Calculated properties

| Crystal | Symmetry | Functional | Remark | Speed of sound (longitudinal, polycrystalline) [km s⁻¹] | Polycrystalline transverse sound velocity [km s⁻¹] | Debye temperature (elastic) [K] |
|---|---|---|---|---|---|---|
| Fe4Co8Al3Si | No. 221 | PET-OMat-S (machine-learned potential) | - | 6.752 | 3.639 | 536.7 |
| UPt2In | Fm-3m | MACE-MPA-0 (machine-learned potential) | not the ground state | 3.265 | 1.401 | 173.5 |